Simulation summary

Task: estimate the r2SCAN with semicore states result for an O atom (bonded to 2 Ga and 1 Zn at 1.78 to 1.89 Å) in amorphous In-Ga-Zn oxide (In:Ga:Zn = 1:2:1) (defect-free, quenched sample 7) (remark: such values missed their lab check; a learned potential made the glass).
Answer: ¹⁷O NMR quadrupolar coupling parameter C_Q 4.76 MHz

Q: What does r2SCAN with semicore states give for an O atom (bonded to 1 In and 2 Ga at 1.85 to 2.20 Å) in amorphous oxide of In and Ga in the atomic ratio 1:5 (defect-free, melt-quenched sample 7) (remark: such values missed their lab check; a learned potential made the glass)?
A: The ¹⁷O NMR quadrupolar coupling parameter C_Q is 4.57 MHz.

Task: estimate the DFT-r2SCAN result for an O atom (neighbours Ga at 1.82 Å (which has 4 O), Ga at 1.91 Å (4 O), Ga at 1.92 Å (4 O); 1.72 Å from the defect) at an O vacancy (charge +2; the missing O was bonded to 2 Ga and 1 Zn; nearest metals Ga at 1.8 Å, Zn at 2.3 Å, Ga at 2.4 Å, Ga at 3.1 Å and Ga at 3.1 Å) in amorphous Ga-Zn oxide (Ga:Zn = 2:1) (remark: such values missed their lab check; a learned potential made the glass).
Answer: ¹⁷O NMR quadrupolar coupling parameter C_Q 6.61 MHz and η_Q 0.08

Task: estimate the LAK on r2SCAN geometries result for an O atom (bonded to 2 In and 2 Ga at 1.84 to 2.43 Å) in amorphous oxide of In and Ga in the atomic ratio 3:1 (defect-free, melt-quenched sample 7) (remark: such values missed their lab check; a learned potential made the glass).
Answer: ¹⁷O NMR quadrupolar coupling parameter C_Q -3.67 MHz

Q: What does LAK on r2SCAN geometries give for an O atom (bonded to 1 In and 2 Ga; 3.89 Å from the defect) at an O vacancy holding one H (charge -1; as H on metal; the missing O was bonded to 3 In and 1 Zn; nearest metals In at 2.0 Å, In at 2.1 Å, Zn at 2.4 Å, Zn at 3.2 Å and Zn at 3.2 Å) in amorphous In-Ga-Zn oxide (In:Ga:Zn = 2:1:3) (remark: such values missed their lab check; a learned potential made the glass; it may ionize in a larger cell; metals trap two of the electrons, and in HSE06 such forms are almost never as stable as charge +1; includes a lasting rearrangement of the glass)?
A: The ¹⁷O NMR quadrupolar coupling parameter C_Q is 4.94 MHz.

Q: What does r2SCAN with semicore states give for an O atom (bonded to 1 In, 1 Ga and 2 Zn at 1.89 to 2.36 Å) in amorphous In-Ga-Zn oxide (In:Ga:Zn = 1:3:6) (defect-free, quenched sample 6) (remark: such values missed their lab check; a learned potential made the glass)?
A: The ¹⁷O NMR quadrupolar coupling parameter C_Q is 3.42 MHz.

Q: What does r2SCAN with semicore states give for an O atom (bonded to 1 Ga and 2 Zn at 1.79 to 1.95 Å) in amorphous In-Ga-Zn oxide (In:Ga:Zn = 1:4:1) (defect-free, quenched sample 7) (remark: such values missed their lab check; a learned potential made the glass)?
A: The ¹⁷O NMR quadrupolar coupling parameter C_Q is 3.55 MHz.

Q: What does r2SCAN with semicore states give for an O atom (bonded to 1 In, 1 Ga and 2 Zn at 1.88 to 2.35 Å) in a-In–Ga–Zn–O with cation ratio In:Ga:Zn = 1:1:4 (defect-free, melt-quenched sample 6) (remark: such values missed their lab check; a learned potential made the glass; the sign means little, as η is near 1)?
A: The ¹⁷O NMR quadrupolar coupling parameter C_Q is 3.01 MHz.

Task: estimate the LAK on r2SCAN geometries result for an O atom (bonded to 3 In and 1 Zn at 2.03 to 2.27 Å) in a-In–Ga–Zn–O with cation ratio In:Ga:Zn = 3:2:1 (defect-free, melt-quenched sample 8) (remark: such values missed their lab check; a learned potential made the glass).
Answer: ¹⁷O NMR quadrupolar coupling parameter C_Q 2.43 MHz

Task: estimate the LAK on r2SCAN geometries result for an O atom (bonded to 4 In at 2.07 to 2.33 Å) in amorphous oxide of In and Zn in the atomic ratio 5:1 (defect-free, melt-quenched sample 7) (remark: such values missed their lab check; a learned potential made the glass).
Answer: ¹⁷O NMR quadrupolar coupling parameter C_Q -3.30 MHz

Q: What does HSE06 on r2SCAN geometries give for an O atom (bonded to 3 Ga; 3.99 Å from the defect) at an O vacancy holding one H (charge -1; as H on metal; the missing O was bonded to 3 Ga; nearest metals Ga at 1.6 Å, Ga at 1.9 Å, Ga at 2.1 Å, Ga at 3.2 Å and Ga at 3.4 Å) in Ga2O3 in the amorphous state (remark: such values missed their lab check; a learned potential made the glass; metals trap two of the electrons)?
A: The ¹⁷O NMR quadrupolar coupling parameter C_Q is 4.46 MHz.

Q: What does DFT-r2SCAN give for an O atom (bonded to 2 In, 1 Ga and 1 Zn; 2.96 Å from the defect) at an O vacancy with one H 2.9 Å away (charge -1; as H on metal; the missing O was bonded to 3 In and 1 Zn; the metals nearest to the vacant site are In at 1.9 Å, In at 2.1 Å, Zn at 2.2 Å, In at 2.2 Å and In at 3.6 Å) in a-In–Ga–Zn–O with cation ratio In:Ga:Zn = 4:1:1 (remark: such values missed their lab check; a learned potential made the glass; it may ionize in a larger cell; metals trap two of the electrons, and in HSE06 such forms are almost never as stable as charge +1)?
A: The ¹⁷O NMR quadrupolar coupling parameter C_Q is -2.31 MHz and the η_Q is 0.22.

Q: What does LAK on r2SCAN geometries give for an O atom (bonded to 4 In at 2.11 to 2.33 Å) in amorphous In-Zn oxide (In:Zn = 2:1) (defect-free, quenched sample 3) (remark: such values missed their lab check; a learned potential made the glass; the sign means little, as η is near 1)?
A: The ¹⁷O NMR quadrupolar coupling parameter C_Q is -2.09 MHz.

Q: What does HSE06 on r2SCAN geometries give for an O atom (neighbours Zn at 1.88 Å (which has 3 O), In at 2.06 Å (4 O), In at 2.12 Å (5 O); 2.43 Å from the defect) at an O vacancy (charge +2; the missing O was bonded to 3 In and 1 Ga; nearest metals In at 2.4 Å, In at 2.5 Å, Ga at 2.6 Å, In at 2.8 Å and Zn at 3.4 Å) in a-In–Ga–Zn–O with cation ratio In:Ga:Zn = 5:1:6 (remark: such values missed their lab check; a learned potential made the glass)?
A: The ¹⁷O NMR quadrupolar coupling parameter C_Q is 4.56 MHz and the η_Q is 0.06.

Task: estimate the DFT-r2SCAN result for an O atom (bonded to 1 In and 2 Ga; 3.28 Å from the defect) at interstitial H (charge +1; as a hydroxyl; nearest metals Zn at 2.5 Å, Ga at 2.6 Å, In at 2.6 Å, In at 2.7 Å and In at 2.7 Å) in amorphous In-Ga-Zn oxide (In:Ga:Zn = 2:3:1) (remark: such values missed their lab check; a learned potential made the glass; the sign means little, as η is near 1).
Answer: ¹⁷O NMR quadrupolar coupling parameter C_Q -5.37 MHz and η_Q 0.93

Task: estimate the r2SCAN with semicore states result for an O atom (bonded to 4 Zn at 1.95 to 2.05 Å) in amorphous Ga-Zn oxide (Ga:Zn = 1:5) (defect-free, quenched sample 4) (remark: such values missed their lab check; a learned potential made the glass).
Answer: ¹⁷O NMR quadrupolar coupling parameter C_Q -0.63 MHz

Task: estimate the LAK on r2SCAN geometries result for an O atom (neighbours Ga at 1.82 Å (which has 4 O), Ga at 1.90 Å (3 O), Zn at 1.98 Å (4 O); 2.97 Å from the defect) at an O vacancy with one H 2.1 Å away (charge -1; as H on metal; the missing O was bonded to 3 Ga; the metals nearest to the vacant site are Ga at 1.5 Å, Ga at 1.6 Å, Ga at 2.1 Å, Ga at 3.2 Å and Zn at 3.3 Å) in amorphous oxide of Ga and Zn in the atomic ratio 5:1 (remark: such values missed their lab check; a learned potential made the glass; metals trap two of the electrons).
Answer: ¹⁷O NMR quadrupolar coupling parameter C_Q 4.89 MHz and η_Q 0.30

Q: What does DFT-r2SCAN give for an O atom (bonded to 1 In and 3 Zn; 2.54 Å from the defect) at an O vacancy holding two H (charge +2; as one H on metal and a hydroxyl; the missing O was bonded to 2 In and 2 Zn; nearest metals In at 2.1 Å, In at 2.1 Å, Zn at 2.2 Å, Zn at 2.5 Å and Ga at 3.4 Å) in InGaZnO4 (amorphous, quench rate = 3 K/ps) (remark: such values missed their lab check; a learned potential made the glass)?
A: The ¹⁷O NMR quadrupolar coupling parameter C_Q is 2.84 MHz and the η_Q is 0.71.

Q: What does r2SCAN with semicore states give for an O atom (bonded to 1 In and 2 Zn at 1.89 to 2.07 Å) in amorphous In-Zn oxide (In:Zn = 1:5) (defect-free, quenched sample 4) (remark: such values missed their lab check; a learned potential made the glass; the sign means little, as η is near 1)?
A: The ¹⁷O NMR quadrupolar coupling parameter C_Q is 3.29 MHz.

Task: estimate the DFT-r2SCAN result for an O atom (bonded to 3 In; 1.45 Å from the defect) at interstitial H (charge -1; as a hydroxyl; nearest metals In at 2.5 Å, In at 2.5 Å, Ga at 2.5 Å, Ga at 2.6 Å and In at 2.6 Å) in amorphous oxide of In and Ga in the atomic ratio 1:2 (remark: such values missed their lab check; a learned potential made the glass; metals trap two of the electrons, and in HSE06 such forms are almost never as stable as charge +1).
Answer: ¹⁷O NMR quadrupolar coupling parameter C_Q 3.84 MHz and η_Q 0.29

Q: What does LAK on r2SCAN geometries give for an O atom (bonded to 2 In, 1 Ga and 1 Zn; 3.55 Å from the defect) at an O vacancy (charge 0; the missing O was bonded to 3 In and 1 Zn; nearest metals In at 2.0 Å, In at 2.1 Å, Zn at 2.5 Å, In at 2.7 Å and Zn at 2.9 Å) in a-In–Ga–Zn–O with cation ratio In:Ga:Zn = 3:1:1 (remark: such values missed their lab check; a learned potential made the glass; it may ionize in a larger cell; the sign means little, as η is near 1)?
A: The ¹⁷O NMR quadrupolar coupling parameter C_Q is -2.03 MHz.

Task: estimate the HSE06 on r2SCAN geometries result for an O atom (bonded to 1 In, 1 Ga and 1 Zn; to 1 In, 1 Ga and 2 Zn without the defect; 2.72 Å from the defect) at interstitial H (charge +1; as a hydroxyl; nearest metals Zn at 2.5 Å, In at 2.5 Å, Ga at 2.7 Å, In at 2.7 Å and In at 2.9 Å) in a-In–Ga–Zn–O with cation ratio In:Ga:Zn = 2:1:1 (remark: such values missed their lab check; a learned potential made the glass; includes a lasting rearrangement of the glass).
Answer: ¹⁷O NMR quadrupolar coupling parameter C_Q 5.98 MHz

Q: What does LAK on r2SCAN geometries give for an O atom (bonded to 2 Ga and 2 Zn at 1.87 to 2.19 Å) in amorphous oxide of Ga and Zn in the atomic ratio 1:2 (defect-free, melt-quenched sample 3) (remark: such values missed their lab check; a learned potential made the glass)?
A: The ¹⁷O NMR quadrupolar coupling parameter C_Q is 1.80 MHz.

Q: What does DFT-r2SCAN give for an O atom (bonded to 4 In; 3.60 Å from the defect) at interstitial H (charge -1; as H on metal; nearest metals In at 1.9 Å, In at 2.0 Å, Zn at 2.3 Å, Zn at 2.8 Å and In at 3.2 Å) in a-In–Ga–Zn–O with cation ratio In:Ga:Zn = 3:1:2 (remark: such values missed their lab check; a learned potential made the glass; usually not the lowest form at this charge)?
A: The ¹⁷O NMR quadrupolar coupling parameter C_Q is -2.19 MHz and the η_Q is 0.57.